1. rhombohedral CaSc<sub>2</sub>SnO<sub>6</sub> in R3, lattice parameters set to CaY<sub>2</sub>SnO<sub>6</sub> values: r2SCAN meta-GGA static dielectric constant 22
2. monoclinic CdAu<sub>2</sub>GeS<sub>2</sub>Se<sub>2</sub> in C2: DFT (PBEsol) (remark: doubtful) static dielectric constant 10
3. rhombohedral Sc<sub>2</sub>CdO<sub>4</sub> in R3m, lattice parameters set to Sc<sub>2</sub>ZnO<sub>4</sub> values: DFT (PBEsol) static dielectric constant 16
4. monoclinic Cu<sub>2</sub>SiS<sub>3</sub> in Cc, uniaxially strained by +3.6% along [001]: r2SCAN+D4 static dielectric constant 10
5. cubic lithium hexahydridoplatinate(IV) in Fm-3m, +3.6% biaxial strain parallel to (001), zero out-of-plane strain: r2SCAN meta-GGA static dielectric constant 18
6. rhombohedral Ga<sub>4</sub>AlBN<sub>6</sub> in R3, uniaxially strained by +1% along [0001]: DFT (PBEsol) static dielectric constant 10
7. monoclinic Cs<sub>4</sub>HCl<sub>2</sub>Br in P2/m: r2SCAN meta-GGA static dielectric constant 7
8. tetragonal SrHfO3 in I4/mcm: DFT (PBEsol) (remark: doubtful: two programs disagree under PBEsol) static dielectric constant 40; vs experiment: SrHfO3 (Pnma): static permittivity 31 (ceramic, at 1 MHz)
9. Zn2CdSe2Te in Cmc21: r2SCAN+D4 static dielectric constant 10
10. ScAgSeTe in R-3m, at 1 GPa: DFT (PBEsol) (remark: doubtful) static dielectric constant 25
11. tetragonal CsCuC<sub>2</sub> in P4<sub>2</sub>/mmc: DFT (PBEsol) static dielectric constant 7
12. TaRuAs in F-43m: DFT (PBEsol) (remark: doubtful) static dielectric constant 31